DFT results

| Crystal | Space group | experiment | Functional | Remark | E_form [eV atom⁻¹] |
|---|---|---|---|---|---|
| Mo6MnFeAl4C4 | Cm | - | BEEF-vdW | doubtful: it includes the strain energy of another functional's geometry | -0.17 |
| monoclinic Ti2Zr2C3 | C2/m | - | GGA-PBEsol | - | -0.87 |
| cubic Cu2LiSi | Fm-3m | - | r²SCAN | - | -0.21 |
| cubic Al2Mo3C | P4132 | - | GGA-PBEsol | - | -0.21 |
| cubic InCuPtMg | F-43m | - | GGA-PBEsol | - | -0.40 |
| Pd2AuGa2 | P4/mbm | - | r²SCAN+SOC | doubtful: it includes the strain energy of another functional's geometry | -0.48 |
| cubic PbZn3Se4 | Pm-3m | - | HSE | - | -0.42 |
| cubic Pd6BBi2 | Fm-3m | - | r²SCAN | - | -0.23 |
| tetragonal Al10Co2NbTi | I4/mmm | - | PET-OMat-S (machine-learned potential) | - | -0.41 |
| monoclinic BiCaTe2Br | C2/m | - | r²SCAN | - | -1.17 |
| monoclinic Pb2SnSe4 | Cm | - | rVV10 | - | -0.39 |
| PbCdSn2Se4 | Cccm | - | LAK | doubtful: it includes the strain energy of another functional's geometry | -0.46 |
| monoclinic In6NSb3As2 | Cm | - | HSE | doubtful: it includes the strain energy of another functional's geometry | -0.07 |
| hexagonal GaNaSi | P63/mmc | - | r²SCAN | - | -0.13 |
| triclinic Bi3Sn2Cs6Sb3 | P1 | - | PET-MAD-S 1.6 (machine-learned potential) | - | -0.50 |
| orthorhombic CuZnMg5Ca | Imm2 | - | PET-OMat-S (machine-learned potential) | - | -0.09 |
| monoclinic Hf3S2SeTe3 | Cm | - | HSE06+D3(BJ) | doubtful: it includes the strain energy of another functional's geometry | -1.34 |
| RhIn6 | P4/mmm | - | DFT-LDA | - | -0.10 |
| orthorhombic titanium trisulfide | Cmcm | - | MACE-MPA-0+D3(BJ) (machine-learned potential) | - | -1.13 |
| tetragonal Ni12VSb3 | P4/mmm | - | MACE-MPA-0 (machine-learned potential) | - | -0.15 |
| triclinic VNbS6 | P-1 | - | rev-vdW-DF2 | - | -0.88 |
| IrIn2O6 | P42/mnm | - | r²SCAN+D3(BJ) | doubtful: it includes the strain energy of another functional's geometry | -1.30 |
| hexagonal diiron silicide | P-62m | Fe2Si (phase not stated): formation enthalpy = -77.9 kJ/mol | HSE | doubtful: it includes the strain energy of another functional's geometry | -0.11 |
| Ag4Al3GaS8 | C2 | - | GGA-PBEsol | doubtful: it relaxed to a cell whose proportions differ from the given one's by over 8% | -0.70 |
| hexagonal SnNiMn | P63/mmc | - | DFT-LDA | doubtful: it includes the strain energy of another functional's geometry | 0.05 |
| TiTe3 | P21/m | - | r²SCAN+D3(BJ) | - | -0.58 |
| In8Se5S3 | Cm | - | MACE-MPA-0+D3(BJ) (machine-learned potential) | - | -0.54 |
| orthorhombic Cd3ZnBe4S2Te6 | Fmm2 | - | r²SCAN | - | -0.54 |
| monoclinic Mo4As3P | Pm | - | r²SCAN | - | -0.35 |
| trigonal AgCsTeCl6 | P312 | - | HSE | doubtful: it includes the strain energy of another functional's geometry | -0.97 |
| InAu3Sn | Pmmn | - | BLYP | doubtful: it includes the strain energy of another functional's geometry | 0.01 |
| monoclinic Si2CSn | P2/m | - | GGA-PBEsol | - | 0.42 |